First-principles data

According to r²SCAN+rVV10 with HSE06 band edges, F-43m GaN(110) on Im-3 CoSb3(110) has a valence offset (film less substrate) of -1.94 eV and a conduction offset (film less substrate) of 0.270 eV.
According to r²SCAN+rVV10, monolayer phosphorene on Cd(0001) has a unrelaxed work of separation of 0.549 J/m², a spacing of 3.17 Å, a work function of the contact of 3.91 eV and a change of vacuum level on adding the sheet of 0.450 eV.
According to r²SCAN+rVV10 with HSE06 band edges, I4/mmm SrO2(001) on P63mc AlN(10-10) has a valence offset (film less substrate) of -0.0805 eV and a conduction offset (film less substrate) of -1.02 eV.
At the r²SCAN+rVV10 level, a film of cubic LaRh₂ (111) on rhombohedral Sr₃P₂O₈ (0001) (remark: this method failed a lab check: work of separation) shows a work of separation of 1.45 J/m².
At the r²SCAN+rVV10 level, a film of fcc Au (111) on rhombohedral RbLuO₂ (0001) (remark: this method failed a lab check: work of separation) shows a work of separation of 0.576 J/m².
According to r²SCAN+rVV10, P63/mcm Y5Ge3(10-10) on Fm-3m TiN(100) has a work of separation of 1.69 J/m², a shortest distance across of 2.31 Å and a contact potential of 0.193 eV.
At the r²SCAN+rVV10 level, I41/amd Sn(100) on P42/mnm MoO2(101) shows a work of separation of 1.14 J/m² and a shortest distance across of 2.86 Å.
According to r²SCAN+rVV10 with HSE06 band edges, hexagonal NbSi₂ (10-10) on a tetragonal CaHCl (001) substrate (remark: this method failed a lab check: a barrier's change between two metals on one substrate) has an electron barrier of 1.17 eV and a hole barrier of 3.75 eV.
According to r²SCAN with HSE06 band edges, Ir3Ga on amorphous HfO2 (remark: a learned potential made the glass; doubtful) has a hole barrier of 3.32 eV.
At the r²SCAN+rVV10 level, P6/mmm YSi2(10-11) on P21/c Co2Al9(101) shows a shortest distance across of 2.20 Å and a contact potential of -0.119 eV.
At the PBEsol level, Sc₆Fe₂Pb (#71) shows a shear modulus of 40 GPa and a Young's modulus of 103 GPa.
According to r²SCAN+rVV10, a film of fcc Au (100) on antiperovskite Na₃OCl (100) has a shortest distance across of 2.20 Å and an interface dipole of 2.21 eV.